First-principles data

Task: estimate the r²SCAN result for Sc2Ru4Ga3 (space group C2/m).
Answer: CIELAB lightness 76, CIE a* 0.00, b* 1 and C* (CIELAB color) 1

Task: estimate the r²SCAN result for Ta3WMo2 (space group P4/mmm).
Answer: CIELAB lightness 76, CIE a* 3, b* 1 and C* (CIELAB color) 4